RPBE predicts that B diffusion along the (11-23)[1-100] symmetric tilt grain boundary in hcp Ru (remark: the same calculation in r2SCAN missed its lab check) has a Q along [1-100] (formation + migration) of 1.21 eV, a Q along [11-2-2] (formation + migration) of 1.49 eV, a change in diffusion activation energy from bulk to boundary (direction of lowest activation energy) of -0.46 eV and an activation energy of the triple product sδD_gb minus that of bulk diffusion (easiest direction) of -2.39 eV. DFT (r2SCAN) predicts that Ta diffusion along the Σ9 (221)[1-10] symmetric tilt grain boundary in fcc Rh (remark: this method missed its lab check) has a Q along [1-10] (formation + migration) of 2.65 eV, a Q along [11-4] (formation + migration) of 2.74 eV, a change in diffusion activation energy from bulk to boundary (direction of lowest activation energy) of -1.06 eV and an activation energy of the triple product sδD_gb minus that of bulk diffusion (easiest direction) of -1.27 eV. DFT (r2SCAN) gives H diffusion in fcc Cu along the Σ3 (112) symmetric tilt grain boundary with tilt axis [1-10] (remark: this method missed its lab check) a Q along [1-10] (formation + migration) of 0.18 eV, a Q along [11-1] (formation + migration) of 0.43 eV, a change in diffusion activation energy from bulk to boundary (direction of lowest activation energy) of -0.18 eV and an activation energy of the triple product sδD_gb minus that of bulk diffusion (easiest direction) of -0.25 eV. RPBE gives F diffusion along the Σ11 (332)[1-10] symmetric tilt grain boundary in bcc Mo (remark: the same calculation in r2SCAN missed its lab check) a Q along [1-10] (formation + migration) of 1.89 eV, a Q along [11-3] (formation + migration) of 0.90 eV, a change in diffusion activation energy from bulk to boundary (direction of lowest activation energy) of 0.18 eV and an activation energy of the triple product sδD_gb minus that of bulk diffusion (easiest direction) of -1.91 eV. DFT (r2SCAN) gives copper diffusion in bulk face-centered cubic iridium (remark: this method missed its lab check) an activation enthalpy of diffusion, including any defect formation enthalpy of 4.02 eV.